crystal & case & method & remark & piezoelectric tensor component d31 [pm/V] & piezoelectric tensor component d32 [pm/V] & piezoelectric tensor component d15 [pm/V] & piezoelectric tensor component d24 [pm/V] \\
\hline
polar orthorhombic (Pca21) Hf0.5Zr0.5O2 with Sm on 12.5% of the cation sites and compensating vacancies on 3.12% of the O sites & stress-free, one quasi-random Hf14Zr14Sm4O62 cell, single domain, axis 1 the long one and 3 along the polarization as counted from fluorite & r²SCAN & not checked against measurements; the polar phase is strongly distorted & 0.0 & -1.5 & 3.5 & 11.6 \\